DFT results

formula  symmetry  method  remark  result
SrNiCuIn  R3m  r2SCAN  -  incompressibility 58 GPa
MoNi4Ru  C2/m, no. 12  r2SCAN  -  net magnetization 0.14 Bohr magnetons per atom
Sc4TeSe3  Pmmm  r2SCAN  metallic, and in good metals electrons carry most of the heat  ratio of bulk modulus to shear modulus 1.96; P-wave velocity VP 5.10 km/s; shear sound velocity 2.81 km/s; average sound velocity 3.13 km/s; T_Debye 334 K; minimum phonon thermal conductivity 0.77 W m-1 K-1
ErGa  Cmcm, no. 63  r2SCAN  -  Er 5d orbital occupancy per atom 1.9; centre of gravity of the occupied Er 5d states with respect to the Fermi energy -1.73 eV; Ga 4s orbital occupancy per atom 1.1; centre of gravity of the occupied Ga 4s states with respect to the Fermi energy -6.29 eV; Ga 4p orbital occupancy per atom 2.4; centre of gravity of the occupied Ga 4p states with respect to the Fermi energy -1.97 eV
Ba3U4O12  C2/m, no. 12  r2SCAN+U  -  mean Bader charge on barium atoms 1.59 e; mean Bader charge on uranium atoms 2.69 e; mean Bader charge on oxygen atoms -1.30 e
NaPaI4  C2/m, no. 12  r2SCAN+rVV10  -  Pa 6d orbital occupancy per atom 2.3; Pa 5f orbital occupancy per atom 2.0; centre of gravity of the occupied Pa 5f states with respect to the top of the valence band -0.65 eV; I 5p orbital occupancy per atom 5.3; centre of gravity of the occupied I 5p states with respect to the top of the valence band -3.72 eV
YSnTe  P4/nmm  r2SCAN+rVV10  -  EFG tensor eigenvalue Vzz for Y 0.65 ×10²¹ V/m²; yttrium electric field gradient (EFG) asymmetry parameter 0.00; EFG tensor eigenvalue Vzz for Sn -20.3 ×10²¹ V/m²; tin electric field gradient (EFG) asymmetry parameter 0.00; EFG tensor eigenvalue Vzz for Te -2.62 ×10²¹ V/m²; tellurium electric field gradient (EFG) asymmetry parameter 0.00
K3Ce2PaTe6  C2/m  r2SCAN+rVV10  -  nearest-neighbour Pa–Te distance 3.16 Å; nearest-neighbour Ce–Te distance 3.22 Å; nearest-neighbour K–Te distance 3.49 Å
TaNi2Al3  P4/mmm, no. 123  r2SCAN  -  incompressibility 174 GPa
Fr2TlGaF6  Fm-3m, no. 225  r2SCAN  -  conduction-band effective mass 1.40 m_e
CrTi3Sn2(PO4)6  R3, no. 146  r2SCAN+U  -  net magnetization 0.11 Bohr magnetons per atom
Cu2CdSnS4  Pmn21  r2SCAN with spin–orbit coupling  -  valence-band spin-splitting energy 0.00 meV; spin-orbit-induced spin splitting in the conduction band 0.00 meV; coefficient α of the linear-in-k spin splitting in the conduction band 0.10 eV Å
TaNb14Ge  P4/mmm  r2SCAN  -  C11 243 GPa; C12 140 GPa; C13 140 GPa; C33 244 GPa; C44 25.9 GPa; C66 31.7 GPa
LiEuBi  Pnma, no. 62  r2SCAN+U  -  mean Eu spin magnetic moment including the spin polarization it induces 6.98 μ_B
Ce2MgN2Se2  C2/m, no. 12  HSE06  -  calculated direct band gap 1.66 eV; calculated electronic band gap Eg with SOC included 1.57 eV
Na2CuF4  P21/c, no. 14  r2SCAN+U  -  distance to the convex hull 0.0 meV atom⁻¹; volumetric mass density 3.68 g/cm3
AlSb2Se2Cl4  P-1, no. 2  r2SCAN+rVV10  -  conduction-band effective mass 1.40 m_e
HfZrSb  Pnma, no. 62  r2SCAN  -  Im ε_inter at ħω = 0.5 eV 54; Im ε_inter at ħω = 0.75 eV 41; Im ε_inter at ħω = 1 eV 26; Im ε_inter at ħω = 1.25 eV 26; Im ε_inter at ħω = 1.5 eV 24; Im ε_inter at ħω = 2 eV 18
Zr2TiIr2  Immm, no. 71  r2SCAN  -  zirconium 4d density of states at the Fermi energy per eV per zirconium atom 0.94; titanium 3d density of states at the Fermi energy per eV per titanium atom 1.32; iridium 5d density of states at the Fermi energy per eV per iridium atom 0.35
CuAg4Zn5  P4/mmm, no. 123  r2SCAN  -  absorption cross section per particle volume (C_abs/V) for a small sphere immersed in water, 400 to 700 nm 22 μm²/μm³; absorption cross section per particle volume (C_abs/V) for a small sphere immersed in water, 700 to 1350 nm 0.68 μm²/μm³
TiTaMoCo  F-43m, no. 216  r2SCAN  -  Ti 3d orbital occupancy per atom 2.8; centre of gravity of the occupied Ti 3d states with respect to the Fermi energy -2.01 eV; Ta 5d orbital occupancy per atom 4.0; centre of gravity of the occupied Ta 5d states with respect to the Fermi energy -2.55 eV; Mo 4d orbital occupancy per atom 5.6; centre of gravity of the occupied Mo 4d states with respect to the Fermi energy -2.12 eV
CdBe2Se3  Fdd2, no. 43  r2SCAN  -  pressure derivative of the band gap 61.0 meV/GPa; calculated V(dE_g/dV) -4.11 eV; calculated derivative of the smallest direct gap with respect to ln V -4.11 eV; B 67.3 GPa
NaZnSiO3(OH)  P212121, no. 19  r2SCAN shifted to the HSE06 gap  -  refractive index n along [100] at λ = 589 nm 1.59; index of refraction along b at a wavelength of 589 nm 1.61; refractive index along the c axis at 589 nm 1.60
Zr6In2H  Fm-3m, no. 225  r2SCAN  -  mean Bader atomic volume of zirconium 19.4 Å³; mean Bader atomic volume of indium 28.7 Å³; mean Bader atomic volume of hydrogen 6.0 Å³
Cu3P  P-3m1, no. 164  r2SCAN  -  Cu 3d orbital occupancy per atom 9.7; centre of gravity of the occupied Cu 3d states with respect to the Fermi energy -3.74 eV; P 3p orbital occupancy per atom 4.3; centre of gravity of the occupied P 3p states with respect to the Fermi energy -5.26 eV
ZrTiN  C2/m, no. 12  r2SCAN  -  nearest-neighbour Ti–N distance 2.07 Å; nearest-neighbour Zr–N distance 2.26 Å
Ba2Au3Zn4Ga  P-4m2, no. 115  r2SCAN  -  mean Bader atomic volume of barium 25.9 Å³; mean Bader atomic volume of gold 28.0 Å³; mean Bader atomic volume of zinc 16.9 Å³; mean Bader atomic volume of gallium 21.4 Å³
Ag5MgCl12  C2/m, no. 12  r2SCAN+rVV10  -  nearest-neighbour Ag–Cl distance 2.42 Å; nearest-neighbour Mg–Cl distance 2.44 Å
La3Zn3Ga8  C2/m, no. 12  r2SCAN  -  nearest-neighbour Zn–Ga distance 2.54 Å; minimum Ga–Ga interatomic distance 2.62 Å; nearest-neighbour La–Ga distance 3.16 Å
HgZnTe2  I-42d, no. 122  r2SCAN+rVV10  -  pressure derivative of the band gap 75.1 meV/GPa; calculated V(dE_g/dV) -3.58 eV; calculated derivative of the smallest direct gap with respect to ln V -3.58 eV; B 47.7 GPa
NaC2O3N2H3  P21/m, no. 11  r2SCAN  -  mean Bader charge on sodium atoms 0.89 e; mean Bader charge on carbon atoms 0.56 e; mean Bader charge on oxygen atoms -0.74 e; mean Bader charge on nitrogen atoms -0.35 e; mean Bader charge on hydrogen atoms 0.30 e
PdP4  P21/c, no. 14  r2SCAN  -  Im ε_inter at ħω = 3 eV 14; Im ε_inter at ħω = 5 eV 12